Simulation summary

r²SCAN+rVV10 gives RbIrTaO6 (Imm2) a current spin polarization P (maximized over direction) of 0.0 %, a largest altermagnetic band splitting of 0.00 eV, an average altermagnetic (AM) splitting of opposite-spin bands of 0.000 eV and a stabilization energy of the best altermagnetic state over the best non-altermagnetic state of -24.9 meV per magnetic atom.